Calculations on the (010) surface of TiNiCu2 (P21/m) (3.8 Å film) with SevenNet-0 (machine-learned potential) yield a surface formation energy of 1.49 J/m^2. With r2SCAN meta-GGA, we obtain for antimony replacing platinum (SbPt) in Pt$_2$CaO$_4$ (P4$_2$/mmc) (1 in 8) a unit cell dimension a of 5.761 Å, a lattice parameter c of 5.681 Å, an average bond length at the dopant site (4 nearest neighbors) of 1.989 Å and a volume change per atom of 2.112 %. Calculations on the (1 1 0) surface of Ta$_2$NbV$_2$C$_5$ (I4/mmm) (6.5 Å film) with HSE06 hybrid DFT yield a work function Φ of 3.64 eV. Calculations on Sn$_2$AuCo (P$\bar{3}$m1) with DFT (PBEsol) yield an E$_{form}$ of -0.18 eV atom⁻¹. With DFT-LDA, we obtain for the (1 0 0) surface of Al$_2$Ni (C2/m) (12.8 Å film) a work function Φ of 4.47 eV. Calculations on AlMnSi (P4/nmm) with MACE-MPA-0 (machine-learned potential) yield an incompressibility of 119 GPa. Calculations on the neutral carbon interstitial ($\mathrm{C_{i}}$) in Ti$_3$Zr$_2$HfN$_6$ (P2/m) (24-atom cell) with HISS yield a mean density of states in a window of roughly ±0.4 eV centred on E$_F$ of 0.272 states/eV per atom. With DFT (PBEsol), we obtain for a neutral gallium monovacancy (VGa) (8-fold site) in Ga$_3$Co$_4$Fe (P4/mmm) (32-atom cell, from the pure elements) a formation enthalpy of 2.30 eV.